First-principles data

F on O's site in amorphous InGaZnO4 (cooled at 3 K/ps), at an O site originally bonded to Ga at 1.85 Å, Zn at 2.03 Å, Zn at 2.07 Å, Zn at 2.09 Å
functional: DD-PBE0
remark: a learned potential made the glass; not checked against measurements; one site in one model
transition level (+/-) below Ec: -0.43 eV